Simulation summary

Crystal & Space group & Case & Functional & Remark & Result \\
\hline
dissociation step *Mo(CO)2 → *Mo(CO) + *CO on N/Mo(321) with 10.8 N atoms per nm² already on the surface & - & 1.11 nm² of surface per periodic cell & rev-vdW-DF2 & this method missed its lab check on clean surfaces' barriers; the surface itself rearranges; the layer rearranges into a lower form than its reference; the layer has a lower arrangement that the search missed; the layer rearranges into a higher form than its reference, and a lower one may exist; the search may have missed a lower arrangement of the layer; only an estimate, as no saddle converged & reverse activation barrier from the separately adsorbed products 1.26 eV \\
Si(001)-(2×1):H at an in-plane strain of −3.0% & - & reaction Ge (second layer) + Si (top layer) → Ge (top layer) + Si (second layer) (direct exchange between the top two layers; the two bonded atoms swap places directly, with no adatom or vacancy to help), cell cross-section 2.22 nm² parallel to the surface & rev-vdW-DF2//r²SCAN+rVV10 & not checked against measurements & activation barrier 3.00 eV; reverse barrier 2.92 eV \\
aqueous cleavage of the Si-Si bond of Si(SiH3)(PH2)(OH)-SiH3 (a cluster model of silicon with phosphorus) by HF2⁻ & - & 3 additional explicit water molecules, 1 M etchant, associative pathway, not the lowest path found & ωB97M-V/C-PCM//B3LYP-D4 & this method missed its lab check & Gibbs energy barrier at 25 °C (largest rise from the reactants or any minimum reached first) 72.1 kJ/mol \\
a-Si3N4 with mixed NH2/NH termination (restructured, 1.7 NH2 groups/nm² exchanged for Br) & - & simulation cell with a 1.16 nm² cross-section parallel to the surface & RPBE//r²SCAN+rVV10 & one patch of a glass that a learned potential made & shift of the vacuum level from the unmodified surface (against the potential deep in the slab) 0.60 eV \\
α-cristobalite SiO2(101) with a single-silanol density of 4.9 nm⁻² & - & reaction O-H* + GeCl4 → O-GeCl3* + HCl (first ligand exchange), calculated in a cell of 1.63 square nanometers & HSE06-D3(BJ)//r²SCAN+rVV10 with a ωB97M-V cluster correction & not checked against measurements & adsorption energy before reaction (negative if bound) -0.50 eV; reaction energy (from the separated reactants to the separated products) -0.14 eV; reaction energy (from the separated reactants to the adsorbed products, before desorption) -0.56 eV; desorption energy of the gaseous product 0.42 eV \\
Ti diffusion along the Σ9 (114)[1-10] symmetric tilt grain boundary in bcc W & - & - & DFT (PBEsol) & the same calculation in r2SCAN missed its lab check & activation energy including any defect formation (along [1-10]) 2.95 eV; activation energy including any defect formation (along [22-1]) 3.85 eV; activation energy in the easiest direction minus the bulk's -2.34 eV; activation energy in the easiest direction minus the bulk's, plus the segregation energy -2.71 eV \\
gallium(III) arsenide & F-43m, No. 216 & under [100] uniaxial tensile stress & r2SCAN meta-GGA & - & shortest Ga-As distance (among the unstrained crystal's neighbours, at the highest stress) 2.67 Å; longest Ga-As distance (among the unstrained crystal's neighbours, at the highest stress) 2.67 Å \\
a free-standing (101) film of 5 cation layers cut from tetragonal (P42/nmc) HfO2 & - & indexed on a 3.6 × 3.6 × 5.2 Å cell, with 3 HCl taken up on each face per 45 Å² cell & r²SCAN+rVV10 & not checked against measurements; it may have no barrier to the lower form; only metastable & mean cation Bader charge in cation layer 1 (counted from the surface, mean of both faces) 2.65 e; mean cation Bader charge in cation layer 2 (counted from the surface, mean of both faces) 2.67 e; mean cation Bader charge in cation layer 3 (counted from the surface, mean of both faces) 2.67 e \\
gas-phase reaction Al(OH)2 → Al(OH) + OH & - & - & PBE0-D3(BJ) & not checked against measurements & bond dissociation enthalpy at 298 K 331.0 kJ/mol; reaction entropy at 298 K and 1 bar 138 J/(mol K) \\
NiCl2(10-14) & - & reaction Ni(CF3COO)* + Cl* + CF3COOH(g) → Ni(CF3COO)2* + HCl(g) at a top Ni atom (originally bonded to 5 Cl), 1.44 nm² cell & ωB97M-V//r²SCAN+rVV10 & not checked against measurements & reaction energy of the ligand's uptake 0.15 eV \\
splitting of CH3C(O)2CHC(CH3)O* into co-products CH3C(CH)O* and CH3C(O)O* on the (111) face of copper & - & - & harmonic transition-state theory on optB88-vdW//rev-vdW-DF2 & the same calculation in rev-vdW-DF2 missed its lab check on barriers & log10 of the forward rate constant in s⁻¹ (200 °C) 8.8; log10 of the forward rate constant in s⁻¹ (300 °C) 9.6; log10 of the forward rate constant in s⁻¹ (400 °C) 10.2; log10 of the backward rate constant in s⁻¹ (300 °C, per site at unit coverages) 0.3 \\
gaseous Ta(vinyl)F4⁻ & - & doublet, anion of: tetrafluoro(vinyl)tantalum & ωB97X-D3(BJ) & - & lowest Hirshfeld spin population on one F atom 0.00; highest Hirshfeld spin population on one F atom 0.05 \\